First-principles data

Hf₂S₂SnTe₆Ti (space group P2/m) by SevenNet-l3i5 (machine-learned potential) (remark: doubtful: it includes the strain energy of another functional's geometry) → mixing energy relative to Hf₂TiSnS₈ and Hf₂TiSnTe₈ in the P2/m structure -0.888 meV per atom